Computed values

crystal	symmetry	case	theory	result
orthorhombic AlK3P2	Ibam	biaxial ε∥ = +1.6%, (001) plane	DFT (PBEsol)	lowest zone-center optical phonon frequency (negative if imaginary) 61.68 1/cm
orthorhombic ordered InAs0.4Sb0.6	Imm2	(001)-plane biaxial strain: -4.5%, cell clamped out of plane	DFT (r2SCAN)	lowest zone-center optical phonon frequency (negative if imaginary) 23.61 1/cm
monoclinic B3GaN4	Pm	lattice fixed to that of ScB3N4	GFN1-xTB (tight binding)	lowest zone-center optical phonon frequency (negative if imaginary) 170.2 1/cm
Sc2FeAuC	P4/mmm	at 4 GPa	PET-OMat-S (machine-learned potential)	lowest zone-center optical phonon frequency (negative if imaginary) 71.93 1/cm
hexagonal rhodium (Rh)	P63/mmc	-	LDA+SOC	lowest zone-center optical phonon frequency (negative if imaginary) 97.28 1/cm
LiNbO2	P63/mmc	+2% biaxial strain in the (10-10) plane, other dimensions held	HISS	lowest zone-center optical phonon frequency (negative if imaginary) 58.41 1/cm
orthorhombic AgSn4	Ccce	-	DFT (r2SCAN)	lowest zone-center optical phonon frequency (negative if imaginary) 24.82 1/cm
rhombohedral aluminum carbide	R-3m	+5.4% [0001]/[11-20] shear strain	MACE-MPA-0+D3(BJ) (machine-learned potential)	lowest zone-center optical phonon frequency (negative if imaginary) 157.0 1/cm
MgHg7SSe7	P3m1	on the lattice of MgCd7SSe7	DFT (PBEsol)	lowest zone-center optical phonon frequency (negative if imaginary) 12.51 1/cm
orthorhombic Mo2P4TaZr	Amm2	-	DFT (PBEsol)	lowest zone-center optical phonon frequency (negative if imaginary) 112.9 1/cm; electron-phonon coupling constant λ 0.175; electron mean free path λ (300 K) 10.44 nm
tetragonal ordered Mg0.25Hg0.75Se	I-42m	-	DFT (PBEsol)	lowest zone-center optical phonon frequency (negative if imaginary) 22.33 1/cm; lattice thermal conductivity (κxx + κyy + κzz)/3 at 300 K 0.806 W/m-K; lattice thermal conductivity in the c direction at 300 K 0.739 W/m-K; directionally averaged lattice thermal conductivity at 300 K without isotope scattering 0.808 W/m-K
tetragonal Cu2MgS2Se	I-4m2	-	DFT (PBEsol)	lowest zone-center optical phonon frequency (negative if imaginary) 75.30 1/cm
trigonal GaIn2Na3O6	P-31m	-	DFT (PBEsol)	lowest zone-center optical phonon frequency (negative if imaginary) 80.26 1/cm; average electronic part of the relative permittivity 3.835; long-wavelength index of refraction (isotropic average) 1.958; birefringence (ne − no) -0.227
hexagonal AlAu	P-6m2	-	rev-vdW-DF2	lowest zone-center optical phonon frequency (negative if imaginary) 182.1 1/cm
hexagonal Ga3Ru2Y	P6/mmm	-	DFT (PBEsol)	lowest zone-center optical phonon frequency (negative if imaginary) 63.68 1/cm; phonon-limited basal-plane resistivity at 300 K 63.29 micro-ohm cm; e-ph resistivity at 300 K (I ∥ c) 39.77 micro-ohm cm; electron-phonon coupling constant λ 0.746; electron mean free path λ (300 K) 3.188 nm
ScGaN2	P2/m	-1.2% biaxial strain in the (100) plane	DFT (r2SCAN)	lowest zone-center optical phonon frequency (negative if imaginary) 96.40 1/cm